DFT results

reduced-density amorphous InGaZnO4 (ρ = 4.75 g cm⁻³), O atom (bonded to 2 Ga and 1 Zn at 1.83 to 1.90 Å), pristine, quenched model 8 by r2SCAN meta-GGA (remark: such values missed their lab check; a learned potential made the glass; the sign means little, as η is near 1) -> quadrupole coupling C_Q of ¹⁷O 5.44 MHz, field-gradient asymmetry η 0.93